DFT results

According to BEEF-vdW, a neutral interstitial C atom (C_i) in AlNi3YB (P6/mmm) (36-atom host supercell, chemical potentials taken from the elemental phases) (remark: doubtful: it includes the strain energy of another functional's geometry) has a formation energy of 2.14 eV.
According to PET-MAD-S 1.6 (machine-learned potential), a neutral Ru monovacancy (VRu) in ordered RuCl2.5I0.5 (Amm2) (32-atom host supercell, chemical potentials taken from the elemental phases) (remark: doubtful: it includes the strain energy of another functional's geometry) has a formation energy of 2.40 eV.